According to DD-PBE0 on HSE06 geometries, Be on Al's site next to C on N's site in wurtzite AlN (P63mc) (charge -1, spin 1/2, about C3v symmetry, nucleus: N with 4 Al at 1.88 to 1.93 Å, 3.02 Å from the atom with the most spin, mean of 3 alike) has an a_iso(¹⁴N) of 6.06 MHz, a ¹⁴N anisotropic hyperfine constant b (A∥ = a + 2b) of 1.70 MHz, a CQ(¹⁴N) of 0.08 MHz and a Voronoi spin population of the atom of 0.031 electrons.